Calculated properties

* CuNO3 (#167): vdW-DF2 (remark: without LO-TO splitting) highest optical phonon frequency at Γ 1085 cm⁻¹
* Mg4SeTe3 (#121), -1.6% biaxial strain in the (001) plane: PBEsol (remark: without LO-TO splitting) highest optical phonon frequency at Γ 299 cm⁻¹
* gamma′-Ni3Al, +1% uniaxial strain along [001]: r2SCAN (remark: without LO-TO splitting) highest optical phonon frequency at Γ 345 cm⁻¹
* CoAu2CuSn2 (#71), -1.5% uniaxial strain along [100]: PBEsol (remark: not the ground state; without LO-TO splitting) highest optical phonon frequency at Γ 202 cm⁻¹
* L10 AuCu: HSE06 (remark: without LO-TO splitting) highest optical phonon frequency at Γ 184 cm⁻¹
* TiMnRhSn (#216): PBEsol (remark: without LO-TO splitting) highest optical phonon frequency at Γ 243 cm⁻¹
* Zr2TaNbO8F2 (P2), +1.5% biaxial strain in the (001) plane: PBEsol (remark: without LO-TO splitting) highest optical phonon frequency at Γ 895 cm⁻¹
* CdSe (P42/mnm), +3.6% shear strain between [110] and [001]: optB88-vdW (remark: without LO-TO splitting) highest optical phonon frequency at Γ 188 cm⁻¹